reduced-density amorphous InGaZnO4 (ρ = 5.53 g cm⁻³), Ga atom (bonded to 4 O; 3.89 Å from the defect) at an O vacancy holding one H (charge -1; as H on metal; the missing O was bonded to 1 In, 1 Ga and 1 Zn; nearest metals Zn at 1.8 Å, In at 2.4 Å, Ga at 2.8 Å, In at 2.9 Å and Zn at 3.0 Å)
functional: r²SCAN
remark: such values missed their lab check; a learned potential made the glass; metals trap two of the electrons, and in HSE06 such forms are almost never as stable as charge +1; includes a lasting rearrangement of the glass
C_Q(⁷¹Ga): -16.0 MHz
asymmetry parameter of the nuclear quadrupole interaction: 0.64